Calculated properties

C16H11NOS (No. 9) by r2SCAN+rVV10 -> distance to the next valence band 0.00 eV
TaCr (P63/mmc) by r2SCAN -> states at the Fermi level per eV per atom of its element (Ta 5d) 0.38, states at the Fermi level per eV per atom of its element (Cr 3d) 0.72
strontium hydride iodide (No. 129) by HSE06 -> calculated least direct gap 4.20 eV, calculated band gap with spin-orbit coupling 3.93 eV, calculated least direct gap with spin-orbit coupling 4.04 eV
ZnNiPdF6 (No. 163) by r2SCAN+U -> field gradient Vzz (Zn) 1.38 ×10²¹ V/m², field gradient's asymmetry (Zn) 0.00, quadrupole coupling size (Zn) 4.06 MHz, highest NQR line (Zn) 1.22 MHz, field gradient Vzz (Ni) -0.038 ×10²¹ V/m², field gradient's asymmetry (Ni) 0.00
Pt2AgB (R-3m) by r2SCAN -> resistivity times mean free path along worst axis 19.4 ×10⁻¹⁶ Ω m²
ThSe (Pm-3m) by r2SCAN -> plasma frequency 4.93 eV, rms Fermi velocity 7.54 ×10⁵ m/s, resistivity times mean free path 15.7 ×10⁻¹⁶ Ω m²
BaBi2Mo4O16 (C2/c) by r2SCAN shifted to the HSE06 gap with spin–orbit coupling -> onset of direct absorption at 1 per μm 3.80 eV, calculated onset above band gap 0.01 eV, onset of direct absorption at 10 per μm 3.85 eV, direct absorption at 589 nm 0.00 per μm, efficiency of an ideal solar cell 0.5 μm thick by direct absorption 0.3 %
Rh2ZnAl (No. 225) by r2SCAN -> permittivity at 633 nm (ε1) -0.89, permittivity at 633 nm (ε2) 16